First-principles data

According to PBE, a (11-20) slab of ordered In0.25Al0.75N (P3m1) (8.0-Å-thick slab) has a theoretical electronic band gap of 1.43 eV.